[PBE0-D3(BJ)//ωB97X-D3(BJ)] the gas-phase dissociative ionization e⁻ + GaF3(py) → GaF3⁺ + pyridine + 2 e⁻, py: pyridine (remark: not checked against measurements): thermochemical threshold at 0 K = 15.38 eV